First-principles data

Formula & Case & Functional & Remark & Result \\
\hline
the aqueous cleavage of the Si-Ge bond of Si(GeH3)(OH)2-GeH3 (a cluster model of SiGe) by water & 6 further explicit waters, in pure water, associative path & r²SCAN-D4/SMD//B3LYP-D4 & this method missed its lab check; the change with temperature is unreliable; ωB97M-V's barriers for Ge and SiGe are far above those from measured etch rates & log₁₀(k$_{TST}$/s⁻¹) per bond (pure H₂O, 80 °C) 2.7; log₁₀(k$_{TST}$/s⁻¹) per bond (pure H₂O, 160 °C) 2.5 \\
aqueous cleavage of the Si-H bond of SiH-H on an edge of a ten-atom cage cut from silicon and capped with H, as on a (100) face (a cluster model of silicon) by acid hydrolysis with H3O⁺ & 3 further explicit waters, etchant at 1 mol/L, direct path with no adduct & r²SCAN-D4/SMD//B3LYP-D4 & this method missed its lab check; the change with temperature is unreliable; probably too high, as the hydronium must stay beside the bond & per-bond log10 TST rate (rate in s⁻¹) for 1 M etchant at T = 80 °C -7.3; per-bond log10 TST rate (rate in s⁻¹) for 1 M etchant at T = 160 °C -5.4 \\
the aqueous cleavage of the Si-C bond of Si(OH)3-CH3 (a cluster model of a low-k organosilicate) by OH⁻ & 6 further explicit waters, etchant at 1 mol/L, associative path & LC-ωPBE-D3(BJ)/SMD//B3LYP-D4 & this method missed its lab check; the change with temperature is unreliable; B3LYP-D4 and ωB97M-V disagree, so the saddle may be misplaced & per-bond log10 TST rate (rate in s⁻¹) for 1 M etchant at T = 80 °C -9.6 \\
Ge–Si oxidation by H$_{2}$O$_{2}$(aq) in SiGe modeled as the GeH$_{2}$(SiH$_{3}$)-SiH$_{3}$ cluster & 2 further explicit waters, etchant at 1 mol/L, multistep oxidation & ωB97M-V/C-PCM//B3LYP-D4 & this method missed its lab check; the change with temperature is unreliable; ωB97M-V's barriers for Ge and SiGe are far above those from measured etch rates & per-bond log10 TST rate (rate in s⁻¹) for 1 M etchant at T = 80 °C -10.5 \\
OH⁻ attack on a TaO(OH)$_{2}$-OTaO(OH)$_{2}$ cluster representing Ta$_{2}$O$_{5}$ with Ta–O bond rupture in aqueous medium & 1 further explicit water, etchant at 1 mol/L, hydrolysis & r²SCAN-D4/SMD//B3LYP-D4 & this method missed its lab check; the change with temperature is unreliable; the metal has fewer neighbors than in many solids, so may react far more easily than its film; the metal may hold too few waters; with so few waters the barrier may be far off; ωB97M-V's barriers on metals are below measured ones; forms with a further bridge, which can be much lower, were left out & per-bond log10 TST rate (rate in s⁻¹) for 1 M etchant at T = 80 °C 6.4 \\
breaking of the Zr-O bond of Zr(OSiH$_{3}$)$_{2}$(OH)-OSiH$_{3}$ by water in aqueous solution (a model cluster for zirconium silicate) & 3 further explicit waters, in pure water, hydrolysis & PBE0-D3(BJ)/SMD//B3LYP-D4 & this method missed its lab check; the change with temperature is unreliable; the metal has fewer neighbors than in many solids, so may react far more easily than its film; the metal may hold too few waters; ωB97M-V's barriers on metals are below measured ones; forms with a further bridge, which can be much lower, were left out & log₁₀(k$_{TST}$/s⁻¹) per bond (pure H₂O, 80 °C) 6.5; log₁₀(k$_{TST}$/s⁻¹) per bond (pure H₂O, 160 °C) 6.3 \\
oxidation in aqueous solution of the Si-Si bond in SiF$_{2}$-Si on an edge of a ten-silicon-atom cage capped with H, mimicking a (100) face, by CH3C(O)OOH together with HF & 3 further explicit waters, etchant at 1 mol/L, its parts already together, multistep oxidation & PBE0-D3(BJ)/SMD//B3LYP-D4 & this method missed its lab check; the change with temperature is unreliable & log10 of the Eyring rate constant per bond (s⁻¹) at 80 °C and 1 M preassociated etchant 3.9 \\
the aqueous cleavage of the Si-O bond of SiF3-OSi(OH)3 (a cluster model of SiO2) by HF & no further explicit waters, etchant at 1 mol/L, associative path & r²SCAN-D4/SMD//B3LYP-D4 & this method missed its lab check; the change with temperature is unreliable & per-bond log10 TST rate (rate in s⁻¹) for 1 M etchant at T = 80 °C -1.6 \\